Calculated properties

When rhombohedral cesium germanium chloride (at the r2SCAN+rVV10 geometry) is calculated with B3LYP (remark: it relaxed far from the starting structure), the calculated minimum direct band gap is 2.96 eV.
When wurtzite magnesium telluride (at the r2SCAN+rVV10 geometry) is calculated with LC-ωPBE, the calculated minimum direct band gap is 7.91 eV. Experimentally, it has a band gap of 3.49 eV (β, wurtzite, direct).